reaction Al(C2H5)(acac)* → Al(C2H5)* + acac* on Al-terminated θ-CuAl2(001), acac: acetylacetonate
functional: optB88-vdW//rev-vdW-DF2
remark: the same calculation in rev-vdW-DF2 missed its lab check; DFT didn't follow the whole path
activation barrier relative to the adsorbed reactant: 0.87 eV

gas-phase oxygen transfer Pt(CH3)2(cod) + N2O → PtO(CH3)2(cod) + N2, cod: 1,5-cyclooctadiene
functional: PW6B95-D3(BJ)//ωB97X-D3(BJ)
remark: the same calculation in ωB97M-V missed its lab check on activation energies
singlet TS enthalpy relative to isolated reactants (T = 298 K): 198.8 kJ/mol

(0001) slab in vacuum with 5 cation layers cleaved from bulk wurtzite AlN (space group P6_3mc), bare, faces named by its polarization as cut
functional: one-shot HSE06 on r2SCAN+rVV10 orbitals and geometries
remark: not checked against measurements; the film left that phase as it relaxed, and what it became depends on the search; the k-mesh can miss a band edge
IP of the P+ surface: 5.98 eV
IP (P⁻ surface): 6.03 eV
χ (P⁺ surface): 1.10 eV
χ (P⁻ surface): 1.14 eV
calculated Eg (counting any surface states): 4.88 eV

bare Cu(111) slab, surface Cu atom (bonded to H and 9 Cu; 0.1 Å above the adsorbate-free surface's top heavy atom; one of 3 alike) beside the adsorbed product of the step aniline → NHPh* + H* (aniline dissociates at a bond to H), adsorbed at an areal density of 1.14/nm²
functional: r2SCAN+rVV10
remark: the product may have lower forms
d_Cu-H: 1.73 Å
minimum Cu–Cu bond length: 2.47 Å
maximum Cu–Cu bond length: 2.57 Å

the gas-phase dissociation Ga(allyl)3⁻ → Ga(allyl)2 + allyl⁻
functional: ωB97M-V//ωB97X-D3(BJ)
remark: not checked against measurements
D(0 K): 2.45 eV

Nb(N(CH₃)₂)3* → Nb(N(CH₃)₂)2* + N(CH₃)₂* on the Si-terminated NbSi₂(101̄2) surface
functional: harmonic transition-state theory on r2SCAN+rVV10//rev-vdW-DF2
remark: the same calculation in rev-vdW-DF2 missed its lab check on barriers; the surface itself rearranges; the barrier may be too low, as DFT didn't follow the whole path
base-10 logarithm of the forward reaction rate constant in s⁻¹ at 200 °C: 3.0
base-10 logarithm of the forward reaction rate constant in s⁻¹ at 300 °C: 4.7
base-10 logarithm of the forward reaction rate constant in s⁻¹ at 400 °C: 6.0
log10 kb (s⁻¹ per site, unit coverages) at 300 °C: 1.2

In₂O₃ (amorphous), O atom (bonded to 4 In; 3.74 Å from the defect) at interstitial H (charge -1; as a hydroxyl; nearest metals In at 2.6 Å, In at 2.7 Å, In at 3.0 Å, In at 3.1 Å and In at 3.2 Å)
functional: r2SCAN meta-GGA
remark: not checked against measurements; a learned potential made the glass; it may ionize in a larger cell; metals trap two of the electrons, and in HSE06 such forms are almost never as stable as charge +1; includes a lasting rearrangement of the glass; without the cell's charged background, about 0.2 eV higher per unit of positive charge; with the core hole its sign may differ
initial-state oxygen 1s core-electron binding energy minus its mean value in the film without defects: -0.04 eV
defect-induced initial-state shift in the O 1s binding energy of the same atom: -0.27 eV

magnesium oxide (Fm3̄m), O-site S, spin-polarized, total moment 0 μB at charge state +2 and 1 μB at charge state +1
functional: HISS + one-dimensional multiphonon theory with HSE06 coupling
remark: a lower electronic state was found; one vibration describes it poorly; other routes probably dominate; such values missed their lab check badly, and real capture can be far faster
σn(T = 300 K) for direct multiphonon capture of an electron at a defect of charge +2: 1.8e-22 cm²

Si₄O₅N₂/Si(001), Si dangling bond (backed by three Si, a centre of the Pb family) near the interface, 0.9 Å into the Si from interface 1, total charge +1, reaction: Si-H + H on an anion → bare Si + H2
functional: HSE06 + transition-state theory with a kT/h prefactor
remark: one path at one site in one model; the H2 is bound to the site; this method missed its lab check
log10 kf (kf in s⁻¹, ZPE-corrected) at 125 °C: 1.3
log10 kf (kf in s⁻¹, ZPE-corrected) at 400 °C: 6.3
log10 of the ZPE-corrected reverse rate constant in s⁻¹ at 125 °C: 10.0
log10 of the ZPE-corrected reverse rate constant in s⁻¹ at 400 °C: 11.4

Si(001)-(2×1) with no spectator adsorbates around the reaction site, reaction Br* + H* → HBr(g) (recombinative desorption) at facing atoms of two dimer rows (Ge-Br and Ge-H), 2.36 nm² surface cell
functional: RPBE//r2SCAN+rVV10
remark: not checked against measurements; a bare dimer is flat rather than buckled in some state; a state with two lone dangling bonds may have a lower, spin-polarized form
net reaction energy to the desorbed, separated products: 1.11 eV

reaction Ti(CH₃)I₃* + H* → TiI₃* + CH₄* on Al-terminated Al₃Ti(110)
functional: harmonic transition-state theory on r2SCAN+rVV10//rev-vdW-DF2
remark: the same calculation in rev-vdW-DF2 missed its lab check on barriers; may include the slab's own magnetism; a lower path, on which other bonds change too, may exist
log10 of the site-normalized forward rate constant in s⁻¹ at unit coverages, 200 °C: 0.6
log10 of the site-normalized forward rate constant in s⁻¹ at unit coverages, 300 °C: 3.0
log10 of the site-normalized forward rate constant in s⁻¹ at unit coverages, 400 °C: 4.6

m-hafnium oxide, Hf-site Ag, spin-polarized, total moment 0 μB at charge state +1 and 1 μB at charge state 0
functional: HSE06 hybrid DFT
remark: one charge is never the lowest (negative U); such values missed their lab check
lattice relaxation energy in charge state 0, starting from the relaxed structure of charge state +1: 1.54 eV